{"compound": "C6H9N15O4", "space_group": "No. 2", "method": "HSE", "theoretical least direct gap [eV]": 2.33, "theoretical band gap with spin-orbit coupling [eV]": 2.30}
{"compound": "(NH4)4(CO3)(HCO3)2·H2O", "space_group": "No. 42", "method": "HSE", "theoretical least direct gap [eV]": 6.71, "theoretical band gap with spin-orbit coupling [eV]": 6.71}